Task: estimate the DFT (PBEsol) result for a SrTiO$_3$/CaTiO$_3$ superlattice (perovskite structure, (110) orientation) (3 and 1 cation planes in turn, stress-free) (remark: not checked against measurements).
Answer: excess energy over a mechanical mixture of 0.75 perovskite SrTiO$_3$ and 0.25 perovskite CaTiO$_3$ 39.7 meV per formula unit